DFT results

S2 Sm1 Tl1 in R-3m, #166 by DFT-r2SCAN → largest spin moment on one atom 5.019 μB